We ran SOGGA11 on HgPb2I2Cl2 (Cm, monoclinic) (remark: doubtful: it includes the strain energy of another functional's geometry) and found that its ΔEf is -0.60 eV atom⁻¹.
When In2AlAs2Sb (I-4m2, tetragonal) is calculated with mBEEF, the ΔEf is -0.34 eV atom⁻¹.
We ran PBEsol on MnFe2Al (Fm-3m, cubic) (remark: not the ground state) and found that its ΔEf is -0.22 eV atom⁻¹.
We ran rev-vdW-DF2 on HfSn3S4Se4 (P3m1) (remark: doubtful: it includes the strain energy of another functional's geometry) and found that its ΔEf is -0.67 eV atom⁻¹.
We ran HSE06 on Ta2MoB4 (Immm, orthorhombic) and found that its ΔEf is -0.67 eV atom⁻¹.
When TiRu4Zn2Ge (P4/mmm, tetragonal) is calculated with HSE06, the ΔEf is -0.39 eV atom⁻¹.
We ran LDA on ZrTi3N2S2 (P3m1, trigonal) and found that its ΔEf is -2.02 eV atom⁻¹.
We ran RPA@r2SCAN on HfSi3C4 (R3m, rhombohedral) and found that its ΔEf is -0.17 eV atom⁻¹.
We ran PBEsol on Ti2Hg (I4/mmm, tetragonal) and found that its ΔEf is -0.16 eV atom⁻¹.
We ran LAK on Mg3Zn2O5 (R-3m, rhombohedral) (remark: doubtful: it includes the strain energy of another functional's geometry) and found that its ΔEf is -2.47 eV atom⁻¹.
We ran r2SCAN on LaGa6AlN8 (P-42m, tetragonal) and found that its ΔEf is -0.73 eV atom⁻¹.
When Mg4S2SeTe (I-42m, tetragonal) is calculated with SevenNet-l3i5 (machine-learned potential), the ΔEf is -1.22 eV atom⁻¹.
When SnZnSe2 (R3m, rhombohedral) is calculated with HSE06 (remark: doubtful: it includes the strain energy of another functional's geometry), the ΔEf is -0.50 eV atom⁻¹.
When Ag3C3N3TeS2 (Cm, monoclinic) is calculated with PBEsol (remark: doubtful: it relaxed to a cell whose proportions differ from the given one's by over 8%), the ΔEf is 0.34 eV atom⁻¹.
We ran BEEF-vdW on Cd4Cl3FAt4 (I-42m, tetragonal) and found that its ΔEf is -0.86 eV atom⁻¹.
When CuGe2P3 (Imm2, orthorhombic) is calculated with PET-OMAD-S (machine-learned potential), the ΔEf is -0.11 eV atom⁻¹.